First-principles data

Calculations on rock-salt ZrO in No. 225 with DFT-LDA yield a density of electronic states g(E) within roughly 0.2 eV on either side of the Fermi level of 0.472 states/eV per atom and a ⟨vF⟩ of 7.680 10⁵ m/s. Calculations on LiRh2In in No. 225 with CHGNet 0.3.0 (machine-learned potential) yield a mean atomic volume of 15.2 Å³ per atom.